Calculated properties

| crystal | symmetry | theory | result |
|---|---|---|---|
| Ba2OsH6 | Fm-3m | r2SCAN meta-GGA | ⟨q_Bader⟩(Ba) 1.45 e; ⟨q_Bader⟩(Os) 0.08 e; ⟨q_Bader⟩(H) -0.50 e |
| NpNi₄Au | F4̄3m | r2SCAN meta-GGA | average QTAIM atomic volume of Np 17.4 Å^3; average QTAIM atomic volume of Ni 11.8 Å^3; average QTAIM atomic volume of Au 18.8 Å^3 |
| Y₅ScSe₆ | C2/m | r2SCAN meta-GGA | unscreened Drude plasma frequency ħω_p 5.61 eV; minimum unscreened plasma energy over polarizations 5.44 eV; energy of the lowest-lying plasmon 2.74 eV; width Δ(ħω) of the transparency band above the plasmon 0.00 eV; plasmonic quality factor −ε1/ε2 at 633 nm 2.1; αs (opaque sample) 31 % |
| PtAu3Zn8 | Fmmm | r2SCAN meta-GGA | E_form -0.23 eV/atom |
| Cs₄K₃NaF₈ | R3̄m | r2SCAN meta-GGA | magnitude of e²qQ/h at the Na site 1.22 MHz; highest pure quadrupole resonance frequency of sodium 0.608 MHz |
| Y₅RuAg₂ | Pbam | r2SCAN meta-GGA | 450 nm reflectance 44 %; 550 nm reflectance 50 %; 633 nm reflectance 49 %; 650 nm reflectance 49 % |
| RbZnScBr₆ | P312 | r2SCAN+rVV10 shifted to the HSE06 gap | photon energy at which the direct absorption coefficient reaches 1 μm⁻¹ 4.29 eV; computed energy difference ΔE (absorption onset minus band gap) 0.01 eV; photon energy at which the direct absorption coefficient reaches 10 μm⁻¹ 4.54 eV; direct-transition absorption coefficient α(589 nm) 0.00 per μm; η_max of an ideal 0.5 μm thick solar cell (direct transitions only) 0.0 % |
| PbCo(SeO₄)₂ | C2/m | r2SCAN+U | average volume per atom 14.4 Å^3/atom |
| Ba₂Lu₂O₅ | Ima2 | r2SCAN meta-GGA | ⟨q_Bader⟩(Ba) 1.53 e; ⟨q_Bader⟩(Lu) 2.10 e; ⟨q_Bader⟩(O) -1.45 e |
| YPd₇ | Fm3̄m | r2SCAN meta-GGA | minimum Pd–Pd interatomic distance 2.83 Å; distance between the nearest yttrium and palladium atoms 2.83 Å |
| AgAlSeS | Cc | HSE06 hybrid DFT | computed band gap 2.69 eV |
| RbPu(AsO₄)₂ | P1̄ | r2SCAN meta-GGA | average volume per atom 18.2 Å^3/atom |
| Pt₄Cu₅Al | P1̄ | r2SCAN meta-GGA | average volume per atom 13.2 Å^3/atom |
| Sr₅Rh₃ | P6₃/mcm | r2SCAN meta-GGA | E_form -0.13 eV/atom |
| K3Ce2DySe6 | C2/m | r2SCAN+rVV10 | distance between the nearest dysprosium and selenium atoms 2.89 Å; distance between the nearest cerium and selenium atoms 2.98 Å; distance between the nearest potassium and selenium atoms 3.28 Å |
| Ti₃Co₂Zn | P4/mmm | r2SCAN meta-GGA | position of the reflectivity dip 550 nm; reflectance at the dip minimum 46 % |